First-principles data

orthorhombic Y7Ni2TeSe [Imm2, no. 44], -1% axial strain in the [001] direction | MACE-MPA-0 (machine-learned potential) | volume 25.5 Å³/atom